First-principles data

formula	case	functional	remark	result
gaseous PbBr	name: lead monobromide	binary-encounter-Bethe (BEB) theory on Hartree-Fock orbitals with an ωB97M-V threshold	this method missed its lab check; too low, as an outer core shell is left out	maximum total EI cross section 9.07 Å²
gaseous AlMeBr	name: bromo(methyl)aluminium	binary-encounter-Bethe (BEB) theory on G0W0 levels//ωB97X-D3(BJ)	this method missed its lab check	maximum total EI cross section 11.2 Å²
gaseous GeH3(OiPr)	name: isopropoxygermane	binary-encounter-Bethe (BEB) theory on Hartree-Fock orbitals with an ωB97M-V threshold	this method missed its lab check	maximum total EI cross section 13.6 Å²
gaseous tBuOH	name: tert-butanol	binary-encounter-Bethe (BEB) theory on G0W0 levels//ωB97X-D3(BJ)	this method missed its lab check	maximum total EI cross section 13.5 Å²
gaseous BF(NH2)2	name: diaminofluoroborane	binary-encounter-Bethe (BEB) theory on Hartree-Fock orbitals with an ωB97M-V threshold	this method missed its lab check	maximum total EI cross section 7.35 Å²
gaseous MoHCl4	name: tetrachlorohydridomolybdenum	binary-encounter-Bethe (BEB) theory on G0W0 levels//ωB97X-D3(BJ)	not checked against measurements	maximum total EI cross section 18.9 Å²; incident electron energy at maximum ionization cross section 69 eV
gaseous P(OEt)	name: ethoxophosphorus	binary-encounter-Bethe (BEB) theory on Hartree-Fock orbitals with an ωB97M-V threshold	this method missed its lab check	maximum total EI cross section 10.0 Å²
gaseous Ge(allyl)Me3	name: (allyl)trimethylgermane	binary-encounter-Bethe (BEB) theory on Hartree-Fock orbitals with an ωB97M-V threshold	this method missed its lab check	maximum total EI cross section 19.6 Å²
gaseous PtF6	name: platinum hexafluoride	binary-encounter-Bethe (BEB) theory on G0W0 levels//ωB97X-D3(BJ)	not checked against measurements	maximum total EI cross section 11.8 Å²; incident electron energy at maximum ionization cross section 116 eV
gaseous GeF4(NHMe2)	name: (dimethylamine)tetrafluorogermanium	binary-encounter-Bethe (BEB) theory on Hartree-Fock orbitals with an ωB97M-V threshold	this method missed its lab check	maximum total EI cross section 12.9 Å²
gaseous ZrCl	name: zirconium monochloride	binary-encounter-Bethe (BEB) theory on G0W0 levels//ωB97X-D3(BJ)	not checked against measurements; a ground state's spin is unsure	maximum total EI cross section 10.7 Å²; incident electron energy at maximum ionization cross section 55 eV
gaseous BH2(vinyl)	name: vinylborane	binary-encounter-Bethe (BEB) theory on G0W0 levels//ωB97X-D3(BJ)	this method missed its lab check	maximum total EI cross section 7.87 Å²